Simulation summary

At the PET-MAD-S 1.6 (machine-learned potential) level, Y3ZnGa2 (space group P-3m1, #164) shows an incompressibility of 62 GPa. At the HSE06 level, Ti2GeN (space group P63/mmc) shows an incompressibility of 187 GPa. At the GFN1-xTB (tight binding) level, MgCuAgI4 (space group I-4, #82) shows an incompressibility of 15 GPa. According to r2SCAN, ScAlTe3 (space group R-3) has an incompressibility of 40 GPa. At the PET-OMat-S (machine-learned potential) level, Co2NiPtCu6 (space group Pm, #6) shows an incompressibility of 167 GPa. According to PBEsol, Ba3La3As2PSe3 (space group Cm, #8) has an incompressibility of 53 GPa. According to PBEsol, SbP3 (space group R3) has an incompressibility of 39 GPa. At the PBEsol level, Ba3Ga2Ge2 (space group Immm) shows an incompressibility of 36 GPa. At the HSE06 level, Cd2Si2P3As (space group C2, #5) shows an incompressibility of 80 GPa. According to r2SCAN, Al2Te5 (space group I4/m, #87) has an incompressibility of 14 GPa. At the PBEsol level, Cs2PdAuO4 (space group Amm2, #38) shows an incompressibility of 29 GPa. According to PET-MAD-S 1.6 (machine-learned potential), Ti4Sb4Te3Se (space group C2) has an incompressibility of 73 GPa. According to MACE-MPA-0 (machine-learned potential), Ca3MgIn4 (space group P4/mmm, #123) has an incompressibility of 32 GPa. According to PET-MAD-S 1.6 (machine-learned potential), Rh3Sn (space group Fmmm, #69) has an incompressibility of 206 GPa. According to PBEsol, CaAs2 (space group P2_1/m, #11) has an incompressibility of 51 GPa. According to HSE06, BaCa3Sb2O (space group I4mm, #107) has an incompressibility of 38 GPa.